Computed values

crystal; system; method; remark; computed centre of the second-lowest majority-spin Mn d defect level in the gap relative to the valence-band edge [eV]; computed bottom of the second-lowest majority-spin Mn d level in the gap (above the valence band edge) [eV]; computed top of the second-lowest majority-spin Mn d level in the gap (above the valence band edge) [eV]; occupation of the second-lowest majority-spin Mn d level in the band gap [%]; share on Mn of the second-lowest majority-spin Mn d level in the gap [%]
crystalline InGaZnO4 (R3m) at a substitutional Mn doping level of 1.4×10²¹/cm³ (Zn-site fraction 11.1%); Ga and Zn ordered into separate layers, periodic impurities in the neutral charge state, lattice vectors from r2SCAN before doping, SOC off; TASK on r2SCAN geometries; "not checked against measurements; the valence band edge is ill-defined"; 1.06; 1.01; 1.12; 100; 65